First-principles data

ordered GeS0.5Te0.5 (Cm) by GGA-PBEsol (remark: doubtful: the gap is so narrow that the bands may be inverted) → directional harmonic mean hole mass ⟨1/m_h*⟩⁻¹ 0.077 m_e
ordered In0.25Al0.75As (P-43m), +1.5% uniaxial strain along [001] by GGA-PBE → directional harmonic mean hole mass ⟨1/m_h*⟩⁻¹ 0.185 m_e, strain energy per atom 1.113 meV/atom, axial stress under uniaxial loading (tensile positive) 0.990 GPa
scandium aluminum oxide (ScAl3O6) (Cm), +2.4% biaxial strain in the (100) plane by mBJ → directional harmonic mean hole mass ⟨1/m_h*⟩⁻¹ 5.284 m_e
Mg2GeSiO6 (R3) by GGA-PBE → directional harmonic mean hole mass ⟨1/m_h*⟩⁻¹ 2.224 m_e
Co3LaB4O12 (R32) by LDA (remark: doubtful) → directional harmonic mean hole mass ⟨1/m_h*⟩⁻¹ 2.126 m_e
barium zirconium titanium oxide (Ba3ZrTi2O9) (P4/mmm), +3% shear strain between [110] and [001] by GGA-PBEsol (remark: doubtful) → directional harmonic mean hole mass ⟨1/m_h*⟩⁻¹ 1.248 m_e
LiHZnP2O7 (P-1) by PBE+D3 (remark: doubtful) → directional harmonic mean hole mass ⟨1/m_h*⟩⁻¹ 5.360 m_e
cesium lead fluoride (CsPbF3) (Pm-3m), on the lattice of CsCaF3 by WC → directional harmonic mean hole mass ⟨1/m_h*⟩⁻¹ 0.202 m_e